First-principles data

| formula | theory | result |
|---|---|---|
| hexagonal ZnO (101̄0)/cubic Ag₂O (100) | r²SCAN+rVV10 with HSE06 band edges | valence band discontinuity ΔE_v (positive if higher in ZnO) -0.399 eV; conduction band discontinuity ΔE_c (positive if higher in ZnO) 1.09 eV |
| R-3m Bi2Te3(0001) on R-3m YOF(0001) | r²SCAN+rVV10 with HSE06 band edges | valence band discontinuity ΔE_v (positive if higher in Bi₂Te₃) 2.10 eV; conduction band discontinuity ΔE_c (positive if higher in Bi₂Te₃) -4.29 eV |
| sulvanite-type Cu₃VSe₄ (110)/cubic GaP (110) | r²SCAN+rVV10 with HSE06 band edges | valence band discontinuity ΔE_v (positive if higher in Cu₃VSe₄) 0.279 eV; conduction band discontinuity ΔE_c (positive if higher in Cu₃VSe₄) -0.237 eV |
| P-3m1 Cs2PtC2(10-10) on Pca21 ZrO2(210) | r²SCAN+rVV10 with HSE06 band edges | valence band discontinuity ΔE_v (positive if higher in Cs₂PtC₂) 2.83 eV; conduction band discontinuity ΔE_c (positive if higher in Cs₂PtC₂) -1.16 eV |
| Pna21 ZnCl2(100) on Cmcm InI(001) | r²SCAN+rVV10 with HSE06 band edges | valence band discontinuity ΔE_v (positive if higher in ZnCl₂) -2.92 eV; conduction band discontinuity ΔE_c (positive if higher in ZnCl₂) 1.23 eV |
| F-43m InP(110) on F-43m BAs(110) | r²SCAN+rVV10 with HSE06 band edges | valence band discontinuity ΔE_v (positive if higher in InP) -0.888 eV; conduction band discontinuity ΔE_c (positive if higher in InP) -1.26 eV |
| cubic SrTiO₃ (100)/cubic CuBr (100), lattice match 2 | r²SCAN+rVV10 with HSE06 band edges | valence band discontinuity ΔE_v (positive if higher in SrTiO₃) -1.16 eV; conduction band discontinuity ΔE_c (positive if higher in SrTiO₃) -0.0127 eV |
| tetragonal HgCdTe₂ (100) [zincblende (110)]/cubic GaN (110), lattice match 2 | r²SCAN+rVV10 with HSE06 band edges | valence band discontinuity ΔE_v (positive if higher in HgCdTe₂) 1.25 eV; conduction band discontinuity ΔE_c (positive if higher in HgCdTe₂) -1.32 eV |